DFT results

HfRu2Te6 (Pm) / r2SCAN+rVV10 / volume 25 Å³/atom
orthorhombic AgCuSF6 (Cmcm, orthorhombic) / r2SCAN+rVV10 / volume 14 Å³/atom
Ca2Fe2(CO3)5 (P1) / r2SCAN / volume 11 Å³/atom
ZnIn2SiN4 (P21/c) / r2SCAN / volume 13 Å³/atom
tetragonal Sr2YIn3Ge2O12 (I41/acd, tetragonal), NSP calculation / r2SCAN / volume 14 Å³/atom
monoclinic GeS3 (C2, monoclinic) / r2SCAN+rVV10 / volume 24 Å³/atom
triclinic BiNbSbSe6 (P1, triclinic) / r2SCAN+rVV10 / volume 26 Å³/atom
hexagonal MgV3N4 (P63/mmc, hexagonal) / r2SCAN / volume 9 Å³/atom